First-principles data

compound  symmetry  case  functional  remark  result
RuV2Ti  F-43m, No. 216  at a pressure of 3 GPa  mBEEF  -  density of states within about 0.2 eV of the Fermi energy 1.127 states/eV per atom; Fermi velocity averaged over the Fermi surface 3.874 10⁵ m/s
BaLu2As2  I4/mmm  -  r2SCAN+SOC  -  density of states within about 0.2 eV of the Fermi energy 0.810 states/eV per atom
Ag4CaBaSi4  Cmmm, No. 65  -  r²SCAN  -  density of states within about 0.2 eV of the Fermi energy 0.293 states/eV per atom
BiInNi  P63mc, No. 186  -  r2SCAN+rVV10  -  density of states within about 0.2 eV of the Fermi energy 0.524 states/eV per atom
CaZr2Ir2  I4/mmm  -3% biaxial strain in the (001) plane  HSE  -  density of states within about 0.2 eV of the Fermi energy 0.490 states/eV per atom; E_strained − E_unstrained 22.98 meV/atom; average in-plane normal stress (+ tensile, − compressive) -5.872 GPa
Y2NS  R3m, No. 160  -  BEEF-vdW  -  density of states within about 0.2 eV of the Fermi energy 0.478 states/eV per atom; Fermi velocity averaged over the Fermi surface 3.535 10⁵ m/s
Pd2VCd  P4/mmm, No. 123  lattice fixed to that of MgVPd2  HISS  -  density of states within about 0.2 eV of the Fermi energy 0.415 states/eV per atom; Fermi velocity averaged over the Fermi surface 5.716 10⁵ m/s
Zn2Rh3Sb  P-3m1, No. 164  uniaxial strain ∥ [11-20]: +3%, transverse dimensions constant  LDA  -  density of states within about 0.2 eV of the Fermi energy 0.587 states/eV per atom
RhY  Pm-3m  on the lattice of RhIn  SCAN  doubtful  density of states within about 0.2 eV of the Fermi energy 0.293 states/eV per atom; Fermi velocity averaged over the Fermi surface 4.561 10⁵ m/s
GaRuMg  Pmmm, No. 47  (100) in-plane biaxial strain of +2.4%  vdW-DF-C09  -  density of states within about 0.2 eV of the Fermi energy 0.697 states/eV per atom; Fermi velocity averaged over the Fermi surface 4.072 10⁵ m/s; E_strained − E_unstrained 9.299 meV/atom; average in-plane normal stress (+ tensile, − compressive) 3.003 GPa
SnZnCu2SeTe3  Cm, No. 8  -  SCAN  -  density of states within about 0.2 eV of the Fermi energy 0.068 states/eV per atom
CoTi5  Cmmm, No. 65  -  HSE  -  density of states within about 0.2 eV of the Fermi energy 0.766 states/eV per atom
AgHfGe  P-6m2, No. 187  -  mBEEF  -  density of states within about 0.2 eV of the Fermi energy 0.508 states/eV per atom
GaNiTi  P-62m, No. 189  (10-10) in-plane biaxial strain of +1%  HSE  -  density of states within about 0.2 eV of the Fermi energy 0.312 states/eV per atom; E_strained − E_unstrained 2.013 meV/atom; average in-plane normal stress (+ tensile, − compressive) 2.526 GPa
NiAs-type CuSn  P63/mmc, No. 194  (10-10) in-plane biaxial strain of -1.2%  HSE03  doubtful: the k-mesh, or the interpolation on it, may be too coarse  density of states within about 0.2 eV of the Fermi energy 0.272 states/eV per atom; Fermi velocity averaged over the Fermi surface 12.95 10⁵ m/s
Ga2Sc6C  Fm-3m, No. 225  -  r²SCAN  doubtful: the average over energy may be far from the value at the Fermi level itself, and can even change the other way  density of states within about 0.2 eV of the Fermi energy 0.855 states/eV per atom